* AlB2-type ZrB2 [P6/mmm], +1% biaxial strain in the (10-10) plane, other dimensions held: DFT-PBEsol electrical resistivity at 300 K 5.2 uOhm cm [experiment: unstrained ZrB2 (hexagonal, P6/mmm): resistivity 9.2 μΩ cm]